First-principles data

crystal  symmetry  theory  bulk modulus K [GPa]
SrAg2Au4  I4/mmm  DFT-r2SCAN  94